First-principles data

## γ-InSe (R3m) doped with Cd on 6.25% of the In sites (1.1×10²¹ cm⁻³), bulk layered crystal, periodic neutral dopants, site beside 3 Se and 1 In (lower half of its layer, along z), undoped r2SCAN+rVV10 lattice, site symmetry 3m, no SOC
r2SCAN on r2SCAN+rVV10 geometries results
remark: not checked against measurements; another form is close in energy, and other methods may prefer it
spectral weight kept by the unfolded band (at the Fermi surface): 68 %
share of the band on Cd (at the Fermi surface): 7.3 %
share of the band on the replaced atom before doping (at the Fermi surface): 1.9 %

## 3C-SiC:Be (F-43m, [Be] = 3.0×10²¹ cm⁻³, 6.25% of Si sites), ordered doping, neutral -43m-symmetry centers, lattice parameters constrained to undoped r2SCAN values, excluding spin-orbit coupling
LAK on r2SCAN geometries results
remark: not checked against measurements; another form is close in energy, and other methods may prefer it; the band is ill-defined at some k-points
spectral weight kept by the unfolded band (at the Fermi surface): 64 %
share of the band on Be (at the Fermi surface): 4.7 %
share of the band on the replaced atom before doping (at the Fermi surface): 1.9 %

## MgZnO$_2$ in space group Pmc2₁ doped to 1.3×10²¹ cm⁻³ with Sb on the Zn sublattice (6.25% of sites), ordered alloy, periodic neutral dopants, undoped r2SCAN lattice parameters, site sym. m, w/o SOC
HSE06 on r2SCAN geometries results
remark: not checked against measurements; another form is close in energy, and other methods may prefer it
spectral weight kept by the unfolded band (at the Fermi surface): 64 %
share of the band on Sb (at the Fermi surface): 16 %
share of the band on the replaced atom before doping (at the Fermi surface): 1.9 %

## BAs (F-43m) at 6.25% Zn occupancy of the B site (2.3×10²¹ Zn atoms per cm³), non-SOC calculation, ordered array of neutral impurities, host at its undoped r2SCAN lattice constants
LAK on r2SCAN geometries results
remark: not checked against measurements
spectral weight kept by the unfolded band (at the Fermi surface): 62 %
share of the band on Zn (at the Fermi surface): 10 %
share of the band on the replaced atom before doping (at the Fermi surface): 2.8 %